DFT results

compound & symmetry & system & method & remark & principal ¹³⁷Ba hyperfine value (smallest in size) [MHz] & principal ¹³⁷Ba hyperfine value (middle in size) [MHz] & principal ¹³⁷Ba hyperfine value (largest in size) [MHz] \\
\hline
monoclinic hafnium(IV) oxide & P2$_1$/c, no. 14 & W–Ba complex (W$_{\mathrm{Hf}}$–Ba$_{\mathrm{Hf}}$), charge +1, spin 1/2, about C1 symmetry, nucleus: Ba with 8 O at 2.41 to 3.27 Å, part of the defect, 4.43 Å from the atom with the most spin & HSE06 & a lower, rearranged state exists; the isotropic part lacks core polarization & 53.7 & 54.1 & 132 \\